Calculated properties

When orthorhombic RbLaCuSe3 (Cmcm) is calculated with r²SCAN+rVV10, the E_f is -1.38 eV atom⁻¹.

We ran r²SCAN+rVV10 on monoclinic BaCdSb (C2/m) and found that its E_f is -0.88 eV atom⁻¹.

When orthorhombic ScIn (Cmcm) is calculated with r2SCAN meta-GGA, the E_f is -0.44 eV atom⁻¹.

When tetragonal LiCe2AgO2Te2 (P-4m2) is calculated with r2SCAN meta-GGA, the E_f is -2.25 eV atom⁻¹.

When orthorhombic K2ZnSn (Cmcm) is calculated with r2SCAN meta-GGA, the E_f is -0.25 eV atom⁻¹.

When BaAu4Al (C2/m) is calculated with r2SCAN meta-GGA, the E_f is -0.55 eV atom⁻¹.

When monoclinic MgAu8Zn2 (C2/m) is calculated with r2SCAN meta-GGA, the E_f is -0.25 eV atom⁻¹.

We ran r2SCAN meta-GGA on rhombohedral YMgPd4Ga2 (R-3m) and found that its E_f is -0.76 eV atom⁻¹.

We ran r2SCAN meta-GGA on Ni5SiP (P4/mmm) and found that its E_f is -0.50 eV atom⁻¹.

We ran r2SCAN meta-GGA on tetragonal Y2RuPd (P4/mmm) and found that its E_f is -0.67 eV atom⁻¹.

When Y3Au4Ga7 (C2/m) is calculated with r2SCAN meta-GGA, the E_f is -0.68 eV atom⁻¹.

When tetragonal TiVPd (P4/nmm) is calculated with r2SCAN meta-GGA, the E_f is -0.37 eV atom⁻¹.

When tetragonal VNi2Ru (I-4m2) is calculated with r2SCAN meta-GGA, the E_f is -0.14 eV atom⁻¹.

We ran r2SCAN meta-GGA on monoclinic Ba3Ga8Sn3 (C2/m) and found that its E_f is -0.39 eV atom⁻¹.

We ran r²SCAN+U on monoclinic LiCaTiF6 (Cc) and found that its E_f is -3.76 eV atom⁻¹.

We ran r2SCAN meta-GGA on rhombohedral HfH2Se (R3m) and found that its E_f is -0.87 eV atom⁻¹.

We ran r²SCAN+rVV10 on triclinic CeSe2Br2 (P-1) and found that its E_f is -1.49 eV atom⁻¹.

We ran r2SCAN meta-GGA on rhombohedral Na3LiPu3S8 (R-3m) and found that its E_f is -1.65 eV atom⁻¹.

When CaCu2Si2 (I4/mmm) is calculated with r2SCAN meta-GGA, the E_f is -0.43 eV atom⁻¹.

When triclinic C18H20O2 (P-1) is calculated with r²SCAN+rVV10, the E_f is -0.16 eV atom⁻¹.

When monoclinic BaPb2O2S (P21/m) is calculated with r²SCAN+rVV10, the E_f is -1.67 eV atom⁻¹.

We ran r²SCAN+U on monoclinic Rb2PuO2Br4 (C2/m) and found that its E_f is -2.02 eV atom⁻¹.

When K2ScSi4O10F (I4/m) is calculated with r2SCAN meta-GGA, the E_f is -3.12 eV atom⁻¹.

When triclinic Ni2Pd6Au3 (P-1) is calculated with r2SCAN meta-GGA, the E_f is -0.02 eV atom⁻¹.